{"compound": "ScTaO4", "space_group": "P-4m2", "method": "GGA-PBE", "remark": "doubtful", "CBM effective mass [m_e]": 0.69}
{"compound": "La2WS6", "space_group": "R-3", "system": "at 3 GPa", "method": "optB88-vdW", "remark": "doubtful", "density of states within about 0.2 eV of the Fermi energy [states/eV per atom]": 0.176}
{"compound": "Y4Al4Ge3Si", "space_group": "Amm2", "method": "PET-MAD-S 1.6 (machine-learned potential)", "lowest zone-center optical phonon frequency (negative if imaginary) [cm-1]": 74.40}
{"compound": "B4NPAs2", "space_group": "Pmm2", "method": "PBE+D3(BJ)", "unit cell dimension b [Å]": 6.905, "theoretical density [g/cm³]": 3.351, "mean nearest-neighbour distance [Å]": 1.727}